Simulation summary

[ωB97M-V//r2SCAN+rVV10 with a CCSD(T) cluster correction] α-cristobalite SiO2(101) with 4.9 single silanols per nm², etch step (*CH2)2(*O)SiF + HF(g) → (*CH2)(*O)SiF2 + *CH3 (HF breaking the Si-C back bond; CH2 in place of two of the site's O neighbours), 1.63 nm² cell (remark: r2SCAN+rVV10 missed its lab check on barriers): intrinsic activation energy (relative to the adsorbed reactant) = 2.45 eV, E_TS − E_separated reactants = 1.83 eV, reverse reaction barrier = 2.83 eV